A surface Ru atom (bonded to 6 Al and 4 Ru, and to Cl and Al of the adsorbate; 0.1 Å above the adsorbate-free surface's top heavy atom; one of 2 alike) beside intact adsorbed AlCl3 on bare RuAl(110) surface (coverage 1.00 per nm²) was studied in PBEsol ΔSCF on r2SCAN+rVV10 geometries (remark: its lab check passed, but had no case like this; at best metastable, as a reacted form is lower), where its Ru 3d5/2 binding energy shift relative to the substrate peak equals 0.13 eV.